- Ba8Bi4Rh3IrO20 (space group P1): r2SCAN with spin-orbit coupling overall share of the conduction edge's spins on one axis in r2SCAN 81 %, valley splitting of the valence edge in r2SCAN 56 meV